1. Ta(CH3)2Cl2I + HI → Ta(CH3)Cl2I2 + CH4 protolysis transition state in the gas phase, on the S = 0 spin surface: ωB97X-D3(BJ) d(Ta–C) of the breaking bond 2.26 angstrom, Mayer bond order (MBO) of the Ta–C bond being broken 0.87, d(H–I) of the breaking bond 1.72 angstrom, Mayer bond order (MBO) of the H–I bond being broken 0.69, Ta-I distance (forming bond) 3.21 angstrom, MBO of the forming Ta–I bond 0.36
2. product complex of the gas-phase protolysis TaCp(CO)4 + HBr → TaBr(CO)4 + CpH, spin singlet: ωB97X-D3(BJ) d(Ta–C) for the bond broken by the reaction 2.31 angstrom, Mayer bond index of the Ta-C bond that the reaction cleaves 2.41, d(H–Br) for the bond broken by the reaction 2.87 angstrom, Mayer bond index of the H-Br bond that the reaction cleaves 0.00, tantalum–bromine distance for the bond that the reaction forms 2.68 angstrom, Mayer bond order of the Ta–Br bond formed in the reaction 0.78